Simulation summary

formula; case; theory; remark; segregation energy from a substitutional site in bulk Al3Sc (negative if bound) [eV]
Al-site Cl at the [001] symmetric tilt Σ5 (310) boundary in the L1₂ intermetallic Al3Sc; substitutional at an Al site 0.9 Å from the GB plane, one solute per 1.06 nm²; r2SCAN; not checked against measurements; -1.72